bare cubic TaN(100), distorted, reaction HfCpCl3 → C5H4Cl3Hf* + H* (by C-H scission, with the H going to the surface's N; HfCpCl3 = trichloro(cyclopentadienyl)hafnium), 1.54 nm² cell by r²SCAN+rVV10 (remark: a structure isn't fully relaxed; the ideal slab's distortion is peculiar to this cell) => dTS(H–N) of the bond formed in the reaction 1.27 Å, dTS(C–H) of the bond cleaved in the reaction 1.48 Å, lower bound on the imaginary frequency of the transition state 1313 1/cm